Simulation summary

formula & symmetry & functional & states at the Fermi level per eV per atom of its element (Ca 3d) & states at the Fermi level per eV per atom of its element (Ag 4d) & states at the Fermi level per eV per atom of its element (Al 3p) \\
\hline
Ca2Ag5Al4 & Fmmm, orthorhombic & r²SCAN & 0.46 & 0.055 & 0.46 \\